Crystal	System	Theory	Remark	Mean energy of the second-lowest minority-spin Ti d level in the conduction band (above the valence band edge) [eV]	Bottom of the second-lowest minority-spin Ti d level in the conduction band (above the valence band edge) [eV]	Top of the second-lowest minority-spin Ti d level in the conduction band (above the valence band edge) [eV]	Filling of the second-lowest minority-spin Ti d level in the conduction band [%]	Share on Ti of the second-lowest minority-spin Ti d level in the conduction band [%]
β-Ga2O3 (C2/m) with substitutional Ti_Ga at a concentration of 1.6×10²¹ cm⁻³ (4.17% of Ga sites)	periodic array of neutral dopants, site beside 6 O, at the undoped r2SCAN lattice, site symmetry m, no spin-orbit coupling	HSE06 on r2SCAN geometries	not checked against measurements	7.58	7.54	7.61	0.0	58